DFT results

compound & case & method & remark & result \\
\hline
hydroxylated α-Al₂O₃(0001) (15.3 bridging OH nm⁻²) & reaction O-H* + BF3 → O-BF2* + HF (first ligand exchange), 1.37 nm² cell & RPBE//r²SCAN+rVV10 & not checked against measurements & adsorption energy before reaction (negative if bound) -0.58 eV; reaction energy (from the separated reactants to the separated products) 0.22 eV; reaction energy (from the separated reactants to the adsorbed products, before desorption) -0.05 eV; desorption energy of the gaseous product 0.27 eV \\
hydroxylated m-HfO₂(-111) with 2.3 terminal and 2.3 bridging OH per nm² & reaction O-H* + GeCl4 → O-GeCl3* + HCl (first ligand exchange), 1.31 nm² cell & rev-vdW-DF2//r²SCAN+rVV10 & not checked against measurements & adsorption energy before reaction (negative if bound) -1.16 eV; reaction energy (from the separated reactants to the separated products, at the best site found) -0.64 eV \\